Computed values

According to DFT (r2SCAN), cubic Sr$_{7}$Cu$_{44}$As$_{23}$ in Fm$\bar{3}$m, no. 225 has a heat of formation of -0.29 eV/atom.
According to r²SCAN+rVV10, orthorhombic Cs$_{2}$PbBi in Pbcm, no. 57 has a heat of formation of -0.52 eV/atom.